compound	system	theory	remark	result
substitutional Cl at the O site in a-InGaZnO with In:Ga:Zn = 2:2:1	at an O site originally bonded to Ga at 1.93 Å, In at 2.09 Å, Zn at 2.15 Å, In at 2.15 Å, Fermi level at the conduction band minimum, against ½Cl2 and ½O2	HISS	a learned potential made the glass; not checked against measurements; one site in one model	defect formation energy, q = +1 2.74 eV
amorphous HfO2 with 6.7 OH/nm²	band of the bend of OH bonded to two Hf (mixed with the rock of CH3 bonded to Si; the lower in wavenumber of 2 such; 2 modes per cell) at the reacting site after the step O-H* + SiMe3(NMe2) → O-SiMe3* + HNMe2, 1.2 nm² cell	r2SCAN+rVV10	one small patch, and a learned potential made the glass; the product may have lower forms	weight of the assigned motion in the band 73 %
Cl transfer from Al(CH3CH(CH2)CH3)3Cl* to the Al/Ru-terminated RuAl(110) surface to give Al(CH3CH(CH2)CH3)3* and Cl*	-	r2SCAN+rVV10//rev-vdW-DF2	the same calculation in rev-vdW-DF2 missed its lab check; the barrier may be too low, as DFT didn't follow the whole path; the slab's lower magnetic state isn't used	intrinsic activation energy of the surface step, from the adsorbed reactant 0.41 eV
amorphous In-Ga oxide (In:Ga = 1:2)	O atom (of a hydroxyl; neighbours Ga at 1.90 Å (which has 3 O), Ga at 1.94 Å (5 O); H at 0.973 Å; 0.97 Å from the defect) at interstitial H (charge -1; as a hydroxyl; nearest metals Ga at 2.5 Å, Ga at 2.6 Å, In at 2.8 Å, In at 3.0 Å and In at 3.1 Å)	HSE06 ΔSCF on r2SCAN geometries	a learned potential made the glass; metals trap two of the electrons, and in HSE06 such forms are almost never as stable as charge +1; includes a lasting rearrangement of the glass; without the cell's charged background, about 0.2 eV higher per unit of positive charge	core-electron binding energy shift ΔCEBE of O 1s from the O mean in the defect-free film 1.16 eV
reaction Mo(PhEt)2* → Mo(PhEt)* + PhEt* on Mo(321) precovered with 9.0 NH per nm²	1.67 nm² cell, PhEt: ethylbenzene	rev-vdW-DF2	this method missed its lab check on clean surfaces' barriers; the saddle has no imaginary mode on a rigid slab; the layer rearranges into a higher form than its reference, and a lower one may exist; the search may have missed a lower arrangement of the layer; getting through the layer probably has a higher barrier	intrinsic activation energy of the surface step, from the adsorbed reactant 0.10 eV; ETS − E(gas-phase reactant) -0.60 eV
gas-phase dissociative ionization e⁻ + Zr(NHtBu)(OMe)3 → Zr(OMe)3⁺ + NHtBu + 2 e⁻	-	B2GP-PLYP-D3(BJ)//ωB97X-D3(BJ)	not checked against measurements	0 K thermochemical threshold energy 9.89 eV
m-ZrO2	Y incorporated on the Zr sublattice adjacent to C incorporated on the O sublattice (YZr–CO), charge -1, at a 4-fold site of O, C1 symmetry	HSE06 at r2SCAN's lattice	-	length of the defect's C-O bond 1.536 Å
α-cristobalite SiO2(101) slab bearing 4.9 single silanols (≡Si-OH) per square nanometer of surface	band of the O-H stretch of hydrogen-bonded OH bonded to Si (the lower in wavenumber of 2 such; one mode per cell) at the reacting site after the step O-H* + SiMe3(OMe) → O-SiMe2(OMe)* + CH4, 1.6 nm² cell	rev-vdW-DF2	not checked against measurements; the product may have lower forms	surface-normal component of the infrared intensity per cell 190 km/mol